First-principles data

Crystal & System & Functional & Result & lab value \\
\hline
chalcopyrite MgGeP$_{2}$ & +1% biaxial strain in the (100) plane & HSE06 hybrid DFT & volume per atom 22.3 Å³ per atom & - \\
27R-SiC & +3% uniaxial strain along [1-100] & HSE06 hybrid DFT & a-axis length 3.138 angstrom; lattice parameter c 67.71 angstrom; D$_{calc}$ 3.169 g/cm³; average nearest-neighbor distance ⟨d$_{NN}$⟩ 1.889 angstrom; shortest bond length from Si to its first coordination sphere 1.887 angstrom; distance from Si to its farthest first-shell neighbor 1.917 angstrom & unstrained SiC (27R, R3m): a = 3.073, c = 67.86 Å, density = 3.21 g/cm³ \\